crystal	symmetry	theory	result
cubic CaNa₆Br₈	Fm-3m, No. 225	r2SCAN+rVV10	density of states effective mass for electrons 0.33 m0; effective density of states at the conduction band edge at room temperature 4.9e+18 cm⁻³; energy of the next conduction band above the lowest one 0.95 eV; effective mass of holes 2.6 m0; m_dh* 6.3 m0; effective valence band density of states (300 K) 4e+20 cm⁻³
CaS2O7	P-1	DFT (r2SCAN)	density of states effective mass for electrons 0.68 m0; effective density of states at the conduction band edge at room temperature 1.4e+19 cm⁻³; energy of the next conduction band above the lowest one 0.82 eV; effective mass of holes 27 m0; m_dh* 17 m0; effective valence band density of states (300 K) 1.7e+21 cm⁻³
trigonal PuMnPbO₆	P-31c, No. 163	DFT (r2SCAN)	density of states effective mass for electrons 12 m0; effective density of states at the conduction band edge at room temperature 1.1e+21 cm⁻³; gap to the next-higher conduction band in the same spin channel 0.00 eV; separation between E_c↑ and E_c↓ 0.67 eV; effective mass of holes 11 m0; m_dh* 11 m0
InTiNbO6	P-31c	DFT (r2SCAN)	density of states effective mass for electrons 1.6 m0; effective density of states at the conduction band edge at room temperature 5e+19 cm⁻³; energy of the next conduction band above the lowest one 0.38 eV; effective mass of holes 2.2 m0; m_dh* 8.6 m0; effective valence band density of states (300 K) 6.3e+20 cm⁻³
orthorhombic SiH₂ClF	Cmc2₁, No. 36	r2SCAN+rVV10	density of states effective mass for electrons 1.1 m0; effective density of states at the conduction band edge at room temperature 2.7e+19 cm⁻³; energy of the next conduction band above the lowest one 0.00 eV; effective mass of holes 1.9 m0; m_dh* 2.5 m0; effective valence band density of states (300 K) 9.8e+19 cm⁻³
trigonal LaLi₃Sb₂	P-3m1, No. 164	DFT (r2SCAN)	density of states effective mass for electrons 0.92 m0; effective density of states at the conduction band edge at room temperature 2.2e+19 cm⁻³; energy of the next conduction band above the lowest one 1.17 eV; effective mass of holes 0.41 m0; m_dh* 0.96 m0; effective valence band density of states (300 K) 2.4e+19 cm⁻³
monoclinic PuAcK₂Se₄	P2/m, No. 10	r2SCAN+rVV10	density of states effective mass for electrons 6.7 m0; effective density of states at the conduction band edge at room temperature 4.3e+20 cm⁻³; gap to the next-higher conduction band in the same spin channel 0.14 eV; separation between E_c↑ and E_c↓ 1.05 eV; effective mass of holes 2.3 m0; m_dh* 2.4 m0
triclinic C₄H₂₀B₆N₂O₁₄	P-1, No. 2	r2SCAN+rVV10	density of states effective mass for electrons 0.74 m0; effective density of states at the conduction band edge at room temperature 1.6e+19 cm⁻³; energy of the next conduction band above the lowest one 0.94 eV; effective mass of holes 18 m0; m_dh* 14 m0; effective valence band density of states (300 K) 1.3e+21 cm⁻³
C6H5F3N2OS	Pnma	r2SCAN+rVV10	density of states effective mass for electrons 18 m0; effective density of states at the conduction band edge at room temperature 1.9e+21 cm⁻³; energy of the next conduction band above the lowest one 0.00 eV; effective mass of holes 13 m0; m_dh* 14 m0; effective valence band density of states (300 K) 1.3e+21 cm⁻³
Y2CoCrO6	P21/c	r2SCAN+U	density of states effective mass for electrons 3.9 m0; effective density of states at the conduction band edge at room temperature 1.9e+20 cm⁻³; gap to the next-higher conduction band in the same spin channel 0.00 eV; separation between E_c↑ and E_c↓ 0.14 eV; effective mass of holes 3.8 m0; m_dh* 4.8 m0
Ag5SbS4	Cmc21	DFT (r2SCAN)	density of states effective mass for electrons 0.27 m0; effective density of states at the conduction band edge at room temperature 3.5e+18 cm⁻³; energy of the next conduction band above the lowest one 0.12 eV; effective mass of holes 1.3 m0; m_dh* 2.6 m0; effective valence band density of states (300 K) 1e+20 cm⁻³
tetragonal Sc₂Pr₂SrO₇	I4/mmm, No. 139	DFT (r2SCAN)	density of states effective mass for electrons 0.64 m0; effective density of states at the conduction band edge at room temperature 1.3e+19 cm⁻³; energy of the next conduction band above the lowest one 0.22 eV; effective mass of holes 1.9 m0; m_dh* 3.6 m0; effective valence band density of states (300 K) 1.7e+20 cm⁻³
rhombohedral Nb₂O₃ (niobium(III) oxide)	R-3, No. 148	DFT (r2SCAN)	density of states effective mass for electrons 17 m0; effective density of states at the conduction band edge at room temperature 1.7e+21 cm⁻³; energy of the next conduction band above the lowest one 0.00 eV; effective mass of holes 1.1 m0; m_dh* 1.1 m0; effective valence band density of states (300 K) 2.9e+19 cm⁻³
tetragonal SnPtMnO₆	P4₂nm, No. 102	r2SCAN+U	density of states effective mass for electrons 1.9 m0; effective density of states at the conduction band edge at room temperature 6.6e+19 cm⁻³; gap to the next-higher conduction band in the same spin channel 0.17 eV; effective mass of holes 5.2 m0; m_dh* 7.0 m0; effective valence band density of states (300 K) 4.6e+20 cm⁻³
monoclinic CrKP₂O₅S₂	C2, No. 5	DFT (r2SCAN)	density of states effective mass for electrons 2.6 m0; effective density of states at the conduction band edge at room temperature 1e+20 cm⁻³; gap to the next-higher conduction band in the same spin channel 0.61 eV; separation between E_c↑ and E_c↓ 0.97 eV; effective mass of holes 4.6 m0; m_dh* 5.7 m0
monoclinic Ag(C₄H₄N₂)(NO₂)	C2/c, No. 15	r2SCAN+rVV10	density of states effective mass for electrons 1.5 m0; effective density of states at the conduction band edge at room temperature 4.4e+19 cm⁻³; energy of the next conduction band above the lowest one 0.54 eV; effective mass of holes 2.4 m0; m_dh* 3.7 m0; effective valence band density of states (300 K) 1.8e+20 cm⁻³
Rb3Al2(PO4)3	Cmc21	DFT (r2SCAN)	density of states effective mass for electrons 0.51 m0; effective density of states at the conduction band edge at room temperature 9.3e+18 cm⁻³; energy of the next conduction band above the lowest one 1.78 eV; m_dh* 30 m0; effective valence band density of states (300 K) 4.2e+21 cm⁻³; splitting of the top two valence bands 0.00 eV
orthorhombic C₁₈H₁₀N₂SSe	Pmn2₁, No. 31	r2SCAN+rVV10	density of states effective mass for electrons 5.4 m0; effective density of states at the conduction band edge at room temperature 3.1e+20 cm⁻³; energy of the next conduction band above the lowest one 0.00 eV; effective mass of holes 4.5 m0; m_dh* 6.5 m0; effective valence band density of states (300 K) 4.1e+20 cm⁻³
monoclinic Ca(OH)₂ (calcium hydroxide)	C2/c, No. 15	DFT (r2SCAN)	density of states effective mass for electrons 0.49 m0; effective density of states at the conduction band edge at room temperature 8.7e+18 cm⁻³; energy of the next conduction band above the lowest one 1.38 eV; effective mass of holes 2.9 m0; m_dh* 3.8 m0; effective valence band density of states (300 K) 1.8e+20 cm⁻³
orthorhombic HfO₂ (hafnium oxide)	Pbcn, No. 60	DFT (r2SCAN)	density of states effective mass for electrons 1.7 m0; effective density of states at the conduction band edge at room temperature 5.6e+19 cm⁻³; energy of the next conduction band above the lowest one 0.00 eV; effective mass of holes 3.2 m0; m_dh* 8.2 m0; effective valence band density of states (300 K) 5.9e+20 cm⁻³
C12H9BrN2	P-1	r2SCAN+rVV10	density of states effective mass for electrons 6.1 m0; effective density of states at the conduction band edge at room temperature 3.8e+20 cm⁻³; energy of the next conduction band above the lowest one 0.01 eV; effective mass of holes 4.3 m0; m_dh* 4.8 m0; effective valence band density of states (300 K) 2.7e+20 cm⁻³
rhombohedral Al₂TlRbCl₈	R-3, No. 148	r2SCAN+rVV10	density of states effective mass for electrons 0.71 m0; effective density of states at the conduction band edge at room temperature 1.5e+19 cm⁻³; energy of the next conduction band above the lowest one 0.72 eV; effective mass of holes 5.0 m0; m_dh* 10 m0; effective valence band density of states (300 K) 8.4e+20 cm⁻³
orthorhombic SnCrAgSe₄	Imma, No. 74	DFT (r2SCAN)	density of states effective mass for electrons 0.19 m0; effective density of states at the conduction band edge at room temperature 2.1e+18 cm⁻³; gap to the next-higher conduction band in the same spin channel 0.08 eV; effective mass of holes 0.86 m0; m_dh* 2.1 m0; effective valence band density of states (300 K) 7.8e+19 cm⁻³
tetragonal CdCu₂BaF₈	I422, No. 97	DFT (r2SCAN)	density of states effective mass for electrons 32 m0; effective density of states at the conduction band edge at room temperature 4.4e+21 cm⁻³; gap to the next-higher conduction band in the same spin channel 0.00 eV; m_dh* 37 m0; effective valence band density of states (300 K) 5.7e+21 cm⁻³; VB1–VB2 splitting in the spin channel of the VBM 0.00 eV